DFT results

## one Ni atom on free-standing pristine graphene, at 4% biaxial tension
HSE06+rVV10 on r²SCAN+rVV10 geometries results
remark: the same calculation in r2SCAN+rVV10 missed its lab check
adsorption energy at the most stable site, relative to the isolated atom (positive = bound): 1.01 eV
energy of the transition state for crossing the sheet, with the free atom as zero: 3.99 eV

## one Sn atom on substrate-free monolayer 1H-MoTe2 with an isolated O_Te point defect in the top Te sublayer
HSE06+rVV10 on r²SCAN+rVV10 geometries results
remark: the same calculation in r2SCAN+rVV10 missed its lab check
adsorption energy at the most stable site, relative to the isolated atom (positive = bound): 1.96 eV
energy of the transition state for crossing the sheet, with the free atom as zero: 0.77 eV
ΔE at the most stable site, relative to an adatom on the defect-free sheet: -0.73 eV
transition-state energy for passing through the sheet, relative to an adatom on the pristine sheet: 2.00 eV

## single K atom on freestanding pristine monolayer HfSe2 in the 1T phase
HSE06+rVV10 on r²SCAN+rVV10 geometries results
remark: the same calculation in r2SCAN+rVV10 missed its lab check
adsorption energy at the most stable site, relative to the isolated atom (positive = bound): 2.56 eV

## single Sn atom on S-deficient freestanding monolayer 1T-TiS2, with a closest pair of S atoms removed from the top and bottom surfaces
HSE06+rVV10 on r²SCAN+rVV10 geometries results
remark: the same calculation in r2SCAN+rVV10 missed its lab check; includes a lasting relaxation of the sheet; the empty opening is metastable
adsorption energy at the most stable site, relative to the isolated atom (positive = bound): 3.41 eV
energy of the transition state for crossing the sheet, with the free atom as zero: -1.77 eV
ΔE at the most stable site, relative to an adatom on the defect-free sheet: -0.26 eV
transition-state energy for passing through the sheet, relative to an adatom on the pristine sheet: 1.37 eV

## Cu (Fm-3m), substitutional Mo-P pair (both on Cu sites), 108-site supercell, pair separation 4.46 Å, lattice-site separation 4.37 Å, 2 common host neighbors
RPBE on rescaled r²SCAN geometries results
remark: the same calculation in r2SCAN missed its lab check on indium's pairs in Cu and Ag
binding energy of the complex (positive if association is favoured): 0.094 eV

## Ru (P63/mmc), Al-Al pair (Al on Ru's site), 96-site supercell, 5.05 Å apart, on lattice sites 5.06 Å apart, sharing 1 host neighbour
PBEsol on rescaled r²SCAN geometries results
remark: the same calculation in r2SCAN missed its lab check on indium's pairs in Cu and Ag; the interaction reaches far, so further shells and periodic images may matter
binding energy of the complex (positive if association is favoured): 0.099 eV

## one ruthenium atom on an unsupported, defect-free monolayer of InSe
r²SCAN+rVV10 results
remark: this method missed its lab check
adsorption energy at the most stable site, relative to the isolated atom (positive = bound): 4.61 eV
lowest-energy-site energy with respect to bulk ruthenium: 2.06 eV

## single Cu adatom on freestanding single-layer h-BN with an B-centred tetravacancy (central B and its three neighbours removed)
HSE06+rVV10 on r²SCAN+rVV10 geometries results
remark: the same calculation in r2SCAN+rVV10 missed its lab check
adsorption energy at the most stable site, relative to the isolated atom (positive = bound): 1.49 eV
ΔE at the most stable site, relative to an adatom on the defect-free sheet: -1.23 eV

## one Pb atom on free-standing monolayer h-BN with a divacancy
rev-vdW-DF2 on r²SCAN+rVV10 geometries results
remark: the same calculation in r2SCAN+rVV10 missed its lab check
adsorption energy at the most stable site, relative to the isolated atom (positive = bound): 6.08 eV
energy of the transition state for crossing the sheet, with the free atom as zero: -3.56 eV
ΔE at the most stable site, relative to an adatom on the defect-free sheet: -5.59 eV
transition-state energy for passing through the sheet, relative to an adatom on the pristine sheet: -3.07 eV

## single Na atom on freestanding pristine monolayer HfS2 in the 1T phase
rev-vdW-DF2 on r²SCAN+rVV10 geometries results
remark: the same calculation in r2SCAN+rVV10 missed its lab check
adsorption energy at the most stable site, relative to the isolated atom (positive = bound): 2.26 eV

## Al (Fm-3m), Ti-O pair (Ti on Al's site and interstitial O), 108-site supercell
r2SCAN results
remark: not checked against measurements; the interaction reaches far, so further shells and periodic images may matter
binding energy (most stable structure identified, positive for attraction and negative for repulsion): 0.096 eV

## Pt/1H-WSe2 monolayer with one upper-face Se monovacancy (one Pt atom, no substrate)
r²SCAN+rVV10 results
remark: this method missed its lab check
adsorption energy at the most stable site, relative to the isolated atom (positive = bound): 6.10 eV
energy of the transition state for crossing the sheet, with the free atom as zero: -1.09 eV
lowest-energy-site energy with respect to bulk platinum: 0.01 eV
ΔETS for passing through the sheet (ref. bulk Pt): 5.02 eV
ΔE at the most stable site, relative to an adatom on the defect-free sheet: -3.41 eV
transition-state energy for passing through the sheet, relative to an adatom on the pristine sheet: 1.60 eV

## Ta (Im-3m), H-N interstitial pair, 108-site supercell, pair separation 3.22 Å, 1 common host neighbor, H coordinated by 4 Ta and N by 6 Ta
PBEsol on rescaled r²SCAN geometries results
remark: not checked against measurements
binding energy of the complex (positive if association is favoured): -0.151 eV

## single Ca atom on unsupported graphene with one V_C point defect
RPBE on r²SCAN+rVV10 geometries results
remark: the same calculation in r2SCAN+rVV10 missed its lab check
adsorption energy at the most stable site, relative to the isolated atom (positive = bound): 3.15 eV
energy of the transition state for crossing the sheet, with the free atom as zero: 2.76 eV
ΔE at the most stable site, relative to an adatom on the defect-free sheet: -2.79 eV
transition-state energy for passing through the sheet, relative to an adatom on the pristine sheet: 3.11 eV

## one Nb adatom on free-standing graphene with a ring vacancy, i.e. six atoms of one hexagon missing
rev-vdW-DF2 on r²SCAN+rVV10 geometries results
remark: the same calculation in r2SCAN+rVV10 missed its lab check
adsorption energy at the most stable site, relative to the isolated atom (positive = bound): 10.29 eV
ΔE at the most stable site, relative to an adatom on the defect-free sheet: -8.82 eV

## one Ag atom on substrate-free monolayer 1H-WS2 with an isolated O_S point defect in the top S sublayer
RPBE on r²SCAN+rVV10 geometries results
remark: the same calculation in r2SCAN+rVV10 missed its lab check
adsorption energy at the most stable site, relative to the isolated atom (positive = bound): -0.03 eV
energy of the transition state for crossing the sheet, with the free atom as zero: 7.88 eV
ΔE at the most stable site, relative to an adatom on the defect-free sheet: 0.06 eV
transition-state energy for passing through the sheet, relative to an adatom on the pristine sheet: 7.91 eV